According to RPBE//r²SCAN+rVV10, the reaction BH3(g) → BH2* + H* (dissociative adsorption) at the two atoms of one dimer (bare Si and bare Si) on clean strained Si(001)-(2×1), ε_∥ = +3.0% (2.51 nm² supercell) (remark: not checked against measurements) has an adsorption energy before reaction (negative if bound) of -1.73 eV and a reaction energy (from the separated reactants to the product) of -1.69 eV.
At the HSE06-D3(BJ)//r²SCAN+rVV10 level, the etch step (*Ge)2SiCl2 + HCl(g) → (*Ge)SiCl3 + *GeH (HCl breaking the Si-Ge back bond; once the site has reacted with 1 HCl) on Si0.5Ge0.5(100)-(2×1), with one Cl on each dimer atom (at the Si that starts bonded to Cl at 2.05, Cl at 2.07, Ge at 2.40 and Ge at 2.41 Å, whose 2.41 Å bond breaks, 1.22 nm² cell) (remark: not checked against measurements; includes the strain of a crowded layer; one random arrangement of the alloy) shows an adsorption energy before reaction (negative if bound) of -0.18 eV and a reaction energy (from the separated reactants to the product, at the best site found) of -0.45 eV.
At the RPBE//r²SCAN+rVV10 level, the reaction O-HfCl3* + H2O → O-HfCl2(OH)* + HCl (co-reactant's ligand exchange; following O-H* + HfCl4 → O-HfCl3* + HCl; the grafted Hf is bonded to one O and one OH of the surface) on hydroxylated α-cristobalite SiO2(101) with 4.9 single silanols per nm² (1.63 nm² supercell) (remark: not checked against measurements) shows an adsorption energy before reaction (negative if bound) of -0.51 eV, a reaction energy (from the separated reactants to the separated products) of 0.18 eV, a reaction energy (from the separated reactants to the separated products, at the best site found) of 0.14 eV, a reaction energy (from the separated reactants to the adsorbed products, before desorption) of 0.37 eV and a desorption energy of the gaseous product of -0.19 eV.
At the RPBE//r²SCAN+rVV10 level, the etch step COF2(g) → COF (on 1 N and 1 Si) + F (on 1 Si) (COF2 breaking its C-F bond) on adsorbate-free β-Si3N4(0001) (cell area 1.50 nm²) (remark: not checked against measurements; the path starts from an adduct; the surface is metastable, as it has a lower form) shows an adsorption energy before reaction (negative if bound) of -2.00 eV.
At the ωB97M-V//r²SCAN+rVV10 level, the ligand transfer Cl* + Al(CH3)3 → CH3* + AlCl(CH3)2, which hands CH3 to a top Hf atom (originally bonded to 4 O and 3 Cl) on Cl-terminated (-111) surface of monoclinic HfO2 with 9.2 Cl atoms per nm² (1.31 nm² supercell) (remark: not checked against measurements; includes the strain of a crowded layer) shows an adsorption energy before reaction (negative if bound) of -0.65 eV.